DFT results

HgZn3Se4 (P-43m) was studied in HSE06 with spin-orbit coupling where it matters, at 300 K, where its hole density-of-states effective mass (HSE06) equals 1.10 m_0. Within r2SCAN, La3O3(PO4) (C2/m) is found to have a B0 of 77 GPa.